DFT results

Compound; Symmetry; System; Method; Remark; Quadrupole coupling eQVzz/h of ²⁵Mg [MHz]; Net spin on the atom (in its Voronoi cell) [electrons]
MgO; Fm-3m; Ga on Mg's site, charge 0, spin 1/2, about Oh symmetry, nucleus: Mg with 6 O at 2.10 to 2.11 Å, 2.99 Å from the atom with the most spin, mean of 12 alike; DD-PBE0 on HSE06 geometries; this charge is never the stable one; 0.97; 0.001